{"compound": "AlI2Pd4Ru", "system": "two-dimensional crystal, biaxial in-plane strain ε = +1%", "method": "PBE", "electronic density of states near the Fermi level (within about 0.2 eV) [states/eV per atom]": 0.908, "elastic strain energy [meV/atom]": 1.640, "mean in-plane stress (σ_xx + σ_yy)/2 (negative in compression) [N/m]": 1.142}
{"compound": "trigonal Cd3Hg3S5Se", "space_group": "P3m1, trigonal", "system": "(0001) biaxial strain, ε_∥ = -3%, ε_⊥ = 0", "method": "r2SCAN", "average distance from each atom to its closest neighbor [Å]": 2.515, "shortest bond length from S to its first coordination sphere [Å]": 2.496, "longest S bond length in the first coordination shell [Å]": 2.526}
{"compound": "MgB2Cl8", "space_group": "P-3m1", "method": "SevenNet-0+D3(BJ) (machine-learned potential)", "volume per atom [Å³/atom]": 24.7}
{"compound": "monoclinic hafnia", "system": "-1% equibiaxial strain in (001)", "method": "PBE", "longest O bond length in the first coordination shell [Å]": 2.282, "strain perpendicular to the (001) plane [%]": 0.933}
{"compound": "tetragonal indium(III) sulfide", "lab value": "a = 10.72 Å (β), density 4.63 g/cm³ (β, 300 K)", "method": "LDA", "a-axis length [Å]": 7.567, "cell length c [Å]": 32.21, "D_calc [g cm⁻³]": 4.694, "average distance from each atom to its closest neighbor [Å]": 2.494, "shortest In–X distance (X any atom) [Å]": 2.456}
{"compound": "monoclinic Ge4SeSnTe4", "space_group": "Cm, monoclinic", "method": "r2SCAN+rVV10", "remark": "doubtful", "conduction-band effective mass [mₑ]": 0.22}
{"compound": "trigonal MgO3SnZn", "space_group": "P3m1, trigonal", "method": "PBEsol", "remark": "without LO-TO splitting", "top zone-centre optical mode [cm⁻¹]": 568}
{"compound": "rhombohedral Li2NbO6Ta", "space_group": "R3, rhombohedral", "method": "HSE06@PBE", "calculated band gap [eV]": 6.05}
{"compound": "hexagonal GaN (gallium(III) nitride)", "space_group": "P6_3/mmc, hexagonal", "lab value": "GaN (P63mc): band gap 3.3 eV (298 K)", "method": "HSE06", "calculated E_g^dir [eV]": 2.328}
{"compound": "hexagonal C2GaNb", "space_group": "P6_3mc, hexagonal", "system": "+3% equibiaxial strain in (11-20)", "method": "WC", "remark": "doubtful: the gap is so narrow that the bands may be inverted", "hole effective mass (harmonic mean over directions) [mₑ]": 0.823}
{"compound": "rhombohedral GaSbY4", "space_group": "R-3m, rhombohedral", "method": "LAK", "electronic density of states near the Fermi level (within about 0.2 eV) [states/eV per atom]": 0.765}
{"compound": "trigonal B2NP", "space_group": "P3m1, trigonal", "system": "(11-20) biaxial strain, ε_∥ = +2%, ε_⊥ = 0", "method": "PET-MAD-S 1.6 (machine-learned potential)", "remark": "without LO-TO splitting", "top zone-centre optical mode [cm⁻¹]": 952}